Simulation summary

r²SCAN gives UReB₄ (Cmmm, no. 65) a volume of 10.3 Å³ per atom. r²SCAN+rVV10 gives VTcI₆ (P2₁/m, no. 11) a volume of 35.0 Å³ per atom. r²SCAN predicts that Ca₃NbBi₅ (P6₃/mcm, no. 193) has a volume of 28.8 Å³ per atom. r²SCAN+U predicts that Ba3CrO5 (I4/mcm) has a volume of 17.3 Å³ per atom.